DFT results

HSE06@PBE run on HfSiO₄ (space group C2, no. 5) finished: computed band gap = 6.23 eV; vs experimental value: HfSiO4 (amorphous): band gap = 6.0 eV
PW91 run on NiCu₂ (space group I4/mmm, no. 139), (001) facet, film thickness 10.6 Å finished: computed band gap = 0.00 eV
PBEsol run on rhombohedral Bi (space group R3̄m, no. 166), (112̄0) facet, film thickness 9.2 Å finished: computed band gap = 0.00 eV; vs experimental value: bulk Bi (R-3m): smallest direct gap = 0.01 eV (0 K, L-point gap of a semimetal, indirect band overlap)
LDA run on Ta₃Nb₃P₄N₂ (space group P1, no. 1) finished: computed band gap = 0.00 eV